DFT results

[LDA (VWN)] Pb2Bi2Se5 in P-3m1 (remark: doubtful: the gap is so narrow that the bands may be inverted): electron effective mass = 0.13 m₀
[PBEsol] ordered Zr0.75Ti0.25Se2 in Pmm2 (remark: doubtful: the gap is so narrow that the bands may be inverted): electron effective mass = 1.16 m₀
[PBEsol] GeSi5N8 in Pm, -3% biaxial strain in the (001) plane, other dimensions held: electron effective mass = 0.78 m₀
[LDA] MgZnO2 in R-3m: electron effective mass = 0.26 m₀
[PBEsol] ordered Na0.8Li0.2F in I4/mmm: electron effective mass = 0.62 m₀
[GFN1-xTB (tight binding)] GeSi2N4 in P21/m, -0.5% uniaxial strain along [001]: electron effective mass = 1.08 m₀
[r2SCAN] KLaZr2Se6 in P4/mmm (remark: doubtful: the gap is so narrow that the bands may be inverted): electron effective mass = 0.25 m₀
[WC] Hf3TiO8 in P-4m2: electron effective mass = 1.19 m₀